(110)-oriented ordered Zr0.5Ti0.5O2 surface [I41md], film thickness 7.1 Å by HSE06 -> surface energy σ 0.99 J/m2
RuRh2Pt [I4/mmm], (100) surface, 7.6 Å film by r2SCAN+SOC (remark: doubtful: it includes the strain energy of another functional's geometry) -> surface energy σ 2.75 J/m2